Formula & Space group & System & Method & Result \\
\hline
Hf3S2SeTe3 & R3 & - & BEEF-vdW & energy of formation -1.2 eV per atom \\
AlGa$_{3}$SeTe$_{3}$ & Cm & (001)-plane biaxial strain: -0.5% & HSE06+D3 & theoretical band gap 1.5 eV \\
Ca$_{2}$CdO$_{6}$Se & Fm$\bar{3}$m & - & HSE06 & theoretical smallest direct gap 2.648 eV \\
CsSbSr & P6$_{3}$/mmc & - & r2SCAN & elastic Debye temperature 183.6 K \\
La$_{4}$Se$_{3}$Sn & I4/mmm & [110] axis strained uniaxially by -2.25% & r2SCAN & mean transverse strain 0.712 % \\
Zn3InAlSe6 & R3 & - & HSE06 & volume 25 Å³ per atom \\
Ga$_{3}$Pt$_{2}$Y$_{2}$ & C2/m & - & GAM & density of states within about 0.2 eV of the Fermi level 0.497 states/eV per atom \\
Br$_{3}$Cd$_{3}$Sb & Pm$\bar{3}$m & (111)-plane biaxial strain: -3.6% & WC & volume 27 Å³ per atom \\
Mg2LuWO6 & R3 & - & vdW-DF-cx & volume 11 Å³ per atom \\
N$_{2}$NiOSr$_{3}$ & P4/mmm & - & r2SCAN & net moment 0.0 μB per atom \\
Ba2VO3 & C2/m & on the lattice of Sr2VO3 & HISS & largest spin moment on one atom 2.332 μB \\
Bi$_{2}$LaMgNi$_{2}$ & P$\bar{3}$m1 & - & PET-OMat-S (machine-learned potential) & volume 22 Å³ per atom \\